{"formula": "Ga5C3N", "sg": "P63mc", "case": "on the lattice of Al5C3N", "xc": "hybrid DFT (HSE06)", "computed smallest direct gap [eV]": 1.677}
{"formula": "Ta2MoSi6", "sg": "C222", "xc": "DFT (r2SCAN)", "phonon-limited resistivity at 300 K [μΩ cm]": 43.7}
{"formula": "RbLi5H4At2", "sg": "C222", "xc": "DFT (PBEsol)", "lowest optical phonon at the zone centre (negative if imaginary) [cm⁻¹]": -244.4, "mean electronic relative permittivity": 4.628, "long-wavelength refractive index (mean over directions)": 2.151}
{"formula": "In4P3Sb", "sg": "Amm2", "case": "+0.75% biaxial strain in the (100) plane", "xc": "DFT (PBEsol)", "energy relative to the unstrained cell [meV/atom]": 1.095, "mean in-plane stress, positive in tension [GPa]": 0.845}
{"formula": "NaAlAsH", "sg": "P6_3mc", "xc": "DFT (PBEsol)", "electron effective mass [electron masses]": 0.33}
{"formula": "Tl2ZrCl4I2", "sg": "C2/m", "xc": "DFT (r2SCAN)", "electron effective mass [electron masses]": 1.75}
{"formula": "LiLa2CuO2S2", "sg": "P-4m2", "case": "+1.6% biaxial strain in the (100) plane, other dimensions held", "xc": "DFT (PBEsol)", "computed smallest direct gap [eV]": 1.967}
{"formula": "Ba2SrSeO6", "sg": "Fm-3m", "xc": "DFT (r2SCAN)", "density [g/cm³]": 6.048, "mean distance to the nearest neighbour [Å]": 2.103, "lattice constant a [Å]": 8.387, "mean distance from the Sr site to its 6 nearest neighbours [Å]": 2.380}
{"formula": "Mg2Cd2Zn2Te5S", "sg": "C2", "xc": "DFT (PBEsol)", "electron effective mass [electron masses]": 0.11}
{"formula": "calcium stannate", "sg": "R-3", "case": "-2% uniaxial strain along [11-20]", "xc": "rigid-ion Morse (force field)", "energy relative to the unstrained cell [meV/atom]": 2.944, "uniaxial stress, positive in tension [GPa]": -3.463}
{"formula": "wurtzite beryllium sulfide", "case": "-0.75% biaxial strain in the (11-20) plane", "xc": "PBEsol on HSE06 bands + spin-orbit coupling", "remark": "doubtful", "electron mobility at 300 K (mean over directions) [cm²/(V s)]": 597.0, "electron mobility at 300 K (in the strained plane, on average) [cm²/(V s)]": 656.1, "electron mobility at 300 K (normal to the strained plane) [cm²/(V s)]": 478.8}
{"formula": "strontium yttrium silver selenide Sr2YAgSe4", "sg": "P2/m", "case": "at 4 GPa", "xc": "DFT (LDA)", "computed band gap [eV]": 0.47}
{"formula": "Co2P2SeS", "sg": "P2_1", "xc": "optPBE-vdW", "remark": "doubtful", "hole mass (harmonic mean over directions) [m_e]": 0.476}
{"formula": "Sr-La-Ni compound Sr2LaNi", "sg": "P4mm", "xc": "vdW-DF-cx", "computed band gap [eV]": 0.00}
{"formula": "gold aluminum telluride AuAlTe2", "sg": "I-42d", "xc": "MACE-MPA-0 (machine-learned potential)", "bulk modulus [GPa]": 47}
{"formula": "CdZn7S4Se4", "sg": "P3m1", "xc": "DFT (PBEsol)", "formation energy [eV per atom]": -0.70}